Simulation summary

Formula & Symmetry & System & Method & Result \\
\hline
zinc tantalum nitride (ZnTaN₂) & #51 & no spin & r2SCAN & formation energy -0.68 eV atom⁻¹ \\
Ni₂WAl intermetallic & #225 & - & r2SCAN & density ρ 10.82 g/cc; energy above the convex hull of competing phases 249 meV per atom; cohesive energy E_c 5.35 eV atom⁻¹; Fermi-level density of states 0.59 per eV per atom \\
Co2Ga2Ge & P-3m1 & - & r2SCAN & density ρ 8.25 g/cc; cohesive energy E_c 3.95 eV atom⁻¹; Fermi-level density of states 0.609 per eV per atom \\
LiFeGeO₄ & #20 & - & r2SCAN+U & shear modulus 25 GPa; Young's modulus 65 GPa \\
barium oxide (BaO) & #186 & - & r2SCAN & volume per atom 26.0 Å^3/atom \\
Fe₂SiO₅ & #141 & - & r2SCAN & formation energy -2.10 eV atom⁻¹ \\
SbAsSe₄ & #1 & - & r2SCAN+rVV10 & magnetization M 0.00 μB/atom \\
BaAuInO4 & P212121 & - & the learned potential PET-MAD, at its own relaxed structure and not DFT's & volume V after geometry optimisation with a machine-learned force field 16.59 Å^3/atom; formation energy ΔE_f with structures relaxed and evaluated by a machine-learned interatomic potential -1.262 eV atom⁻¹; energy relative to competing phases from a machine-learning potential at its own optimized geometries 439 meV per atom \\